Calculated properties

Q: What does harmonic transition-state theory on RPBE//rev-vdW-DF2 give for N₂H₄(ads) → NH₂NH(ads) + H(ads) on Mo(321) at a Cl precoverage of 7.2 nm⁻² (periodic surface cell of 1.11 square nanometres) (remark: any barrier to entering the layer is left out)?
A: The log10 of the reactive sticking coefficient at 300 °C, neglecting site blocking by the layer is -4.9.

Task: estimate the harmonic transition-state theory on rev-vdW-DF2 result for the reaction N2H4* → NH2NH* + H* on Ru(0001) precovered with 1.3 chd per nm² (1.59 nm² cell, chd: 1,3-cyclohexadiene) (remark: this method missed its lab check on clean surfaces' barriers; the search may have missed a lower arrangement of the layer; any barrier to entering the layer is left out).
Answer: log10 of the reactive sticking coefficient at 300 °C, neglecting site blocking by the layer 0.0